Simulation summary

formula; space group; system; theory; remark; energy change of the overall reaction per etched atom [eV]
amorphous ZrF4; -; reaction Zr* + 4 F* + 3 SiCl4(g) → Zr vacancy + ZrFCl3(g) + 3 SiFCl3(g) at a top Zr atom (originally bonded to 6 F), 1.39 nm² cell; RPBE//r2SCAN+rVV10; "r2SCAN+rVV10 missed its lab check on which materials etch; one site of one small amorphous model"; 0.67
bare a-Al2O3; -; reaction Al* + 3 HCl(g) + 2 CO(g) → Al vacancy holding 3 H + AlCl3(CO)2(g) at a top Al atom (originally bonded to 3 O), 1.11 nm² slab cell; HSE06-D3(BJ)//r2SCAN+rVV10; "not checked against measurements; one patch of a glass that a learned potential made"; -2.92
bulk solid ZnCl2; Pna21; etch reaction ZnCl2(s) + en(g) → ZnCl2(en)(g) (en = ethylenediamine); ωB97M-V//r2SCAN+rVV10; only r2SCAN+rVV10 has a lab check's verdict; -0.16
CuCl2(001); -; reaction Cu* + 2 Cl* + NH3(g) → Cu vacancy + CuCl2(NH3)(g) at a top Cu atom (originally bonded to 4 Cl), 1.67 nm² cell; r2SCAN+rVV10; "not checked against measurements; a lower magnetic state may exist"; 2.22
InF3(01-12); -; reaction In* + 3 F* + 3 HBr(g) → In vacancy + InBr3(g) + 3 HF(g) at a top In atom (originally bonded to 6 F), 1.17 nm² slab cell; HSE06-D3(BJ)//r2SCAN+rVV10; r2SCAN+rVV10 missed its lab check on which materials etch; 2.06
α-AlF3(01-12) with one extra AlF3 formula unit; -; reaction Al* + 3 F* + HBr(g) → AlF2Br(g) + HF(g) at the added Al atom (originally bonded to 5 F), 1.92 nm² slab cell; rev-vdW-DF2//r2SCAN+rVV10; r2SCAN+rVV10 missed its lab check on which materials etch; 3.10
fluorinated (10-10)-oriented wurtzite ZnO, fluorine areal density 11.9×10¹⁴ cm⁻²; -; reaction Zn* + 2 F* + 2 CH4(g) → Zn vacancy + Zn(CH3)2(g) + 2 HF(g) at a top Zn atom (originally bonded to 4 F and 1 O), 1.34 nm² slab cell; HSE06-D3(BJ)//r2SCAN+rVV10; "r2SCAN+rVV10 missed its lab check on which materials etch; the surface is metastable, as it has a lower form"; 4.21
clean β-Ga2O3(010); -; reaction Ga* + 3 HCl(g) + 2 PMe3(g) → Ga vacancy holding 3 H + GaCl3(PMe3)2(g) at a top Ga atom (originally bonded to 3 O), 1.37 nm² slab cell; RPBE//r2SCAN+rVV10; "not checked against measurements; the surface is metastable, as it has a lower form"; -5.26
β-ZrF4(100); -; reaction Zr* + 4 F* + 2 CO(g) → Zr vacancy + ZrF4(CO)2(g) at a top Zr atom (originally bonded to 6 F), 1.54 nm² cell; ωB97M-V//r2SCAN+rVV10; not checked against measurements; 2.95
fluorinated m-ZrO2(-111), F areal density 18.0 × 10¹⁴ cm⁻²; -; reaction Zr* + 4 F* + 2 HBr(g) → Zr vacancy + ZrF2Br2(g) + 2 HF(g) at a top Zr atom (originally bonded to already come out onto the surface, 6.4 Å from its site, and has 6 F), restructured surface, 1.33 nm² supercell; rev-vdW-DF2//r2SCAN+rVV10; "r2SCAN+rVV10 missed its lab check on which materials etch; the surface has many rebuilt forms, and lower ones may exist; the surface is metastable, as it has a lower form"; 2.46
Pt bulk crystal; Fm-3m; etch reaction Pt(s) + 2 HCl(g) + 2 NH3(g) → PtCl2(NH3)2(g) + H2(g); RPBE//r2SCAN+rVV10; only r2SCAN+rVV10 has a lab check's verdict; -0.69
HfOF2 in the amorphous phase; -; reaction Hf* + 4 F* + 3 Hhfac(g) → Hf vacancy + HfF(hfac)3(g) + 3 HF(g) at a top Hf atom (originally bonded to 6 F), 1.39 nm² slab cell; rev-vdW-DF2//r2SCAN+rVV10; "r2SCAN+rVV10 missed its lab check on which materials etch; one site of one small amorphous model"; 2.00
bulk solid CaF2; Fm-3m; etch reaction CaF2(s) + 2 CH4(g) → Ca(CH3)2(g) + 2 HF(g); r2SCAN+rVV10; -; 10.23
bulk solid HfF4; C2/c; etch reaction HfF4(s) + THF(g) → HfF4(THF)(g); HSE06-D3(BJ)//r2SCAN+rVV10; only r2SCAN+rVV10 has a lab check's verdict; 1.41
ZnF2(110); -; reaction Zn* + 2 F* + NH3(g) → Zn vacancy + ZnF2(NH3)(g) at a top Zn atom (originally bonded to 5 F), 1.65 nm² slab cell; HSE06-D3(BJ)//r2SCAN+rVV10; not checked against measurements; 2.66
F-terminated bixbyite Y2O3(111) (3.1 F nm⁻²); -; reaction Y* + 3 F* + 3 Hacac(g) → Y vacancy + Y(acac)3(g) + 3 HF(g) at a top Y atom (originally bonded to 3 O and 3 F), 1.94 nm² slab cell; ωB97M-V//r2SCAN+rVV10; r2SCAN+rVV10 missed its lab check on which materials etch; 7.38
AlOF in the amorphous phase; -; reaction Al* + 3 F* + 2 PMe3(g) → Al vacancy + AlF3(PMe3)2(g) at a top Al atom (originally bonded to 4 F and 2 O), restructured surface, 1.39 nm² supercell; r2SCAN+rVV10; "not checked against measurements; one site of one small amorphous model"; 3.25
chlorinated monoclinic HfO2(-111), with 9.2 Cl per nm²; -; reaction Hf* + 4 Cl* + Hdmae(g) → Hf vacancy + HfCl3(dmae)(g) + HCl(g) (dmae = 2-dimethylaminoethoxide) at a top Hf atom (originally bonded to 4 O and 3 Cl), 1.31 nm² cell; rev-vdW-DF2//r2SCAN+rVV10; "r2SCAN+rVV10 missed its lab check on which materials etch; includes the strain of a crowded layer; may include a rearrangement of the surface"; 0.31
fluorinated rutile SnO2(110) slab with 9.3 surface F per nm²; -; reaction Sn* + 4 F* + 4 CH4(g) → Sn vacancy + Sn(CH3)4(g) + 4 HF(g) at a top Sn atom (originally bonded to 5 O and 1 F), 1.29 nm² slab cell; HSE06-D3(BJ)//r2SCAN+rVV10; "r2SCAN+rVV10 missed its lab check on which materials etch; sensitive to the slab's thickness; the last uptake includes an O atom's return to its site"; 8.44
bulk solid GaF3; R-3c; etch reaction GaF3(s) + HI(g) → GaF2I(g) + HF(g); HSE06-D3(BJ)//r2SCAN+rVV10; only r2SCAN+rVV10 has a lab check's verdict; 1.81
bulk CoCl2; R-3m; etch reaction CoCl2(s) + HNMe2(g) → CoCl(NMe2)(g) + HCl(g); RPBE//r2SCAN+rVV10; only r2SCAN+rVV10 has a lab check's verdict; 1.58
bulk solid MgCl2; R-3m; etch reaction MgCl2(s) + 2 CH4(g) → Mg(CH3)2(g) + 2 HCl(g); ωB97M-V//r2SCAN+rVV10; only r2SCAN+rVV10 has a lab check's verdict; 7.24
NiCl2(10-14); -; reaction Ni* + 2 Cl* + Hacac(g) → Ni vacancy + NiCl(acac)(g) + HCl(g) at a top Ni atom (originally bonded to 5 Cl), 1.44 nm² slab cell; ωB97M-V//r2SCAN+rVV10; r2SCAN+rVV10 missed its lab check on which materials etch; 3.12
Ru(0001) (one adatom); -; reaction Ru* + 2 HCl(g) + 2 PMe3(g) → RuCl2(PMe3)2(g) + H2(g) at the added Ru atom (originally bonded to 3 Ru), 1.57 nm² slab cell; RPBE//r2SCAN+rVV10; "not checked against measurements; its electronic state is in doubt"; -2.31